Simulation summary

According to rVV10, a sheet of Hf3Zr2S9Te (Cm) (1 layer) has an energy of formation of -1.52 eV/atom.
At the DFT (r2SCAN) level, Ga7Zn2Ca2Sr (R-3m, No. 166) shows an energy of formation of -0.40 eV/atom.
At the MS2 level, Rh4MgSr (F-43m, No. 216) shows an energy of formation of -0.11 eV/atom.
At the MACE-MPA-0 (machine-learned potential) level, CuNi2Ti (P4/mmm, No. 123) shows an energy of formation of -0.28 eV/atom.
At the DFT (r2SCAN) level, Ga4Cu4Ca3 (I-43m, No. 217) shows an energy of formation of -0.36 eV/atom.
At the SOGGA level, TiWMoAl (F-43m) (remark: doubtful: it includes the strain energy of another functional's geometry) shows an energy of formation of -0.11 eV/atom.
According to DFT-PBEsol, InPbCsCl6 (P312, No. 149) has an energy of formation of -1.41 eV/atom.
At the hybrid DFT (HSE06) level, MgCsBr3 (P63/mmc, No. 194) shows an energy of formation of -1.86 eV/atom.